[revTPSS] LaYN2 (P4/mmm): energy of formation = -1.50 eV per atom
[PBEsol] GeSe, atomically thin sheet: lowest optical phonon at the zone centre (negative if imaginary) = 71.79 cm⁻¹
[LDA] Al2CS (R3m): hole mass (harmonic mean over directions) = 0.503 m_e
[MACE-MPA-0 (machine-learned potential)] PbGeO4 (I41md): energy of formation = -1.30 eV per atom
[MACE-MPA-0 (machine-learned potential)] AgCuSn2 (P3m1): elastic constant C11 = 56.82 GPa, elastic constant C12 = 51.23 GPa, elastic constant C13 = 50.45 GPa, elastic constant C33 = 63.98 GPa, elastic constant C44 = -5.33 GPa
[SevenNet-0 (machine-learned potential)] MoP2 (C2/m): energy of formation = -0.60 eV per atom
[PBEsol0] YSi2VO8 (I-4m2): calculated smallest direct gap = 2.800 eV
[PBEsol] wurtzite GaSb, [11-20] axis strained uniaxially by -0.5%: lowest optical phonon at the zone centre (negative if imaginary) = 37.30 cm⁻¹
[PBE+D3(BJ)] MoWS2Se2 (P3m1), (0001) in-plane biaxial strain of -4.5%, no out-of-plane cell relaxation: lowest optical phonon at the zone centre (negative if imaginary) = 38.38 cm⁻¹, mean electronic relative permittivity = 13.81, long-wavelength refractive index (mean over directions) = 3.716
[PBE] SbCrN (P4/nmm): density of states within about 0.2 eV of the Fermi level = 0.562 states/eV per atom, spin polarisation near the Fermi level = 34.12 %, largest spin moment on one atom = 0.220 μB
[MACE-MPA-0 (machine-learned potential)] MgZn5S6 (Cm), at 8 GPa: volume = 18.8 Å³ per atom
[PBE] Ba2RuPbO6 (P4/mmm): net moment = 0.28 μB per atom